{"compound": "NiSi2", "space_group": "Fm-3m", "system": "added Sb atom, having taken the site of one Si, which it pushed off", "method": "r2SCAN meta-GGA", "Sb Bader charge [e]": 0.31, "local magnetic moment on Sb [Bohr magnetons]": 0, "V_rel [Å³]": 32.6, "shortest antimony-nickel distance [Å]": 2.49, "shortest antimony-silicon distance [Å]": 2.80}
{"compound": "ZrC", "space_group": "Fm-3m, #225", "system": "single additional Sb atom, having taken the site of one C, which it pushed off", "method": "r2SCAN meta-GGA", "Sb Bader charge [e]": -0.96, "local magnetic moment on Sb [Bohr magnetons]": 0, "V_rel [Å³]": 33.1, "shortest antimony-zirconium distance [Å]": 2.61, "shortest antimony-carbon distance [Å]": 2.75}
{"compound": "single interstitial Sb atom in a-AlN", "system": "charge +2, mean over cells' lowest sites", "method": "r2SCAN meta-GGA", "remark": "a learned potential made the glass", "q_Bader(Sb) [e]": 0.87, "net magnetic moment (spin) [Bohr magnetons]": 1}